[r2SCAN meta-GGA] MnCuAs2 [P-3m1]: formation enthalpy = -0.2 eV atom⁻¹
[r2SCAN meta-GGA] hexagonal Hg3Tm [P6_3/mmc]: average volume per atom = 23 Å³ per atom
[evGW0] KN3 [C2/m]: theoretical bandgap = 8.1 eV
[r2SCAN meta-GGA] cubic Al3ClGe3O12Tl4 [P-43n]: r2SCAN high-frequency relative permittivity = 3.03
[PBE, from the optical spectrum] ε1-Cu3Ge, wavelength: 633, thickness: 10: intraband plasma frequency = 6.70 eV
[r2SCAN+rVV10] monoclinic CaGeI4 [P2_1/m]: m_e* = 0.70 m_0
[r2SCAN+rVV10] K4CdP2 [R-3m]: net magnetic moment μ = 0.0 μB per atom
[r2SCAN meta-GGA] trigonal BrI2Rb2Tl [P-3m1]: average volume per atom = 39 Å³ per atom
[r2SCAN+rVV10] KSrAu2Sb2 [P-3m1]: mass per unit volume = 7.11 g/cm3, E_hull (compound itself excluded from the hull) = 2 meV atom⁻¹, cohesive energy per atom = 3.41 eV atom⁻¹, electronic DOS g(E_F) = 0.21 per eV per atom
[r2SCAN meta-GGA] TlAu2InS4 [P2/m]: average volume per atom = 25 Å³ per atom
[rev-vdW-DF2] β-BiI: net magnetic moment μ = 0.0 μB per atom
[optB86b-vdW] gamma-GaSe [R3m]: mass per unit volume = 4.96 g/cm3, E_hull (compound itself excluded from the hull) = -69 meV atom⁻¹; vs lab value: GaSe (hexagonal, P63/mmc): density 5.03 g/cm³